PET-OMat-S (machine-learned potential) predicts that Hg3SSe2 in C2/c has a volume of 30.9 Å³/atom.
r2SCAN+D3(BJ) predicts that NbSe2H in R3m has a volume of 16.8 Å³/atom.